Simulation summary

fluorinated wurtzite ZnO(0001), with 5.6 bridging F per nm², surface Zn atom (bonded to 3 O and F; 1.2 Å below the adsorbate-free surface's top heavy atom; one of 4 alike) beside reacted acetic acid (split into C2H3O2 (on Zn) and H (on F)), at a coverage of 0.92/nm² by r2SCAN+rVV10 (remark: the slab has an unscreened polarization field; other products may be lower) => Zn-O bond length (min) 1.96 angstrom, largest bonded Zn–O distance 1.98 angstrom, Zn–F bond length 1.96 angstrom